First-principles data

Within HSE06, the neutral point defect Sn_Ga in Ga2O6SnZn (P-3m1) (supercell of 40 atoms) is found to have a calculated widest gap near the Fermi level of 0.992 eV and a calculated gap between filled and empty levels of 0.000 eV. The point defect Ni_Si (site 1 of 2) in β-B3Si (1 of 8 replaced) was studied in r2SCAN+rVV10, where its net spin moment of the cell equals 2 μB and its largest spin moment on one atom equals 0.843 μB. The point defect Ca_Bi in Bi2GeTe4 (R-3m) (1 of 8 replaced) was studied in r2SCAN+rVV10, where its substitution energy equals -2.46 eV. AlNi4 (Imma) was studied in r²SCAN, where its magnetic moment equals 0.26 μB per atom. The (100) face of AlSi2Zr2 (Immm) (5.8 Å thin film) was studied in BEEF-vdW, where its density of states within about 0.2 eV of the Fermi level equals 0.809 states/eV per atom. Within optPBE-vdW, the point defect Ni_Ta in Ba3O9SrTa2 (P-3m1) (1 of 4 replaced) is found to have a net spin moment of the cell of 1 μB and a largest spin moment on one atom of 0.175 μB. Within PBEsol, Nb2PbSn2TiZr3 (Amm2) is found to have a density of states within about 0.4 eV of the Fermi level of 0.932 states/eV per atom and an energy of mixing from Zr3Ti3Sn2Pb and Zr3Nb3Sn2Pb in the P-62m structure of -13.75 meV/atom. The (010) face of potassium tetrafluoromanganate(III) (KMnF4) (P21/c) (11.5 Å thin film) was studied in PBEsol, where its magnetic moment equals 0.67 μB per atom. Within optPBE-vdW, F2HTl (C2/m) is found to have a calculated band gap of 3.56 eV. Within TM, the neutral point defect Sb_Fe in BaFe4Sb12 (Im-3) (relative to the pure elements, supercell of 34 atoms) (remark: doubtful: it includes the strain energy of another functional's geometry) is found to have a formation energy of 0.87 eV. Within BEEF-vdW, the point defect Pb_Ga in GaInLi2Se4 (I-4) (1 of 5 replaced) (remark: doubtful: it includes the strain energy of another functional's geometry) is found to have a substitution energy of 1.43 eV. HfNiZn11 (P-1) was studied in r2SCAN+rVV10, where its density of states within about 0.4 eV of the Fermi level equals 0.292 states/eV per atom. Ca2Cu4GeSi (P-3m1) was studied in PBEsol (remark: without LO-TO splitting), where its highest zone-center phonon equals 330 cm⁻¹. A neutral Hg vacancy in CdHgZn2Se4 (P1) (32-atom cell) was studied in r²SCAN (remark: doubtful: the moment doesn't fit the electron count, so bands are partly filled on this k-mesh), where its net spin moment of the cell equals 0.502 μB and its largest spin moment on one atom equals 0.100 μB. Within rVV10, the point defect Cl_Te (site 4 of 4) in HfS2SnTe2 (P3m1) (1 of 12 replaced) is found to have a density of states within about 0.4 eV of the Fermi level of 0.367 states/eV per atom. The (111) face of CaTl3 (Pm-3m) (11.0 Å thin film) was studied in r²SCAN, where its mean distance to the nearest neighbour equals 3.343 Å, its distance between the film's outermost nuclei equals 8.557 Å and its shortest distance between two atoms equals 3.324 Å.